Computed values

* W self-adatom on W(110) with 25 at.% Ti in the outermost layer: r2SCAN+rVV10 (remark: the added element's arrangement is assumed) distance to the closest W atom at the energetically most favorable site 2.46 Å, height h at the preferred adsorption site, above the top atom of the clean surface 1.72 Å, q_Bader at the most stable adsorption site -0.32 e, absolute value of the Hirshfeld-projected spin moment on the adatom, most stable site 0.00 μB